Computed values

With r²SCAN+rVV10 with HSE06 band edges, we obtain for La2Pd2O5(110) (P42/m)/AlP(110) (F-43m) a valence band offset of the film with respect to the substrate of -0.24 eV and a conduction band offset of the film with respect to the substrate of 0.35 eV.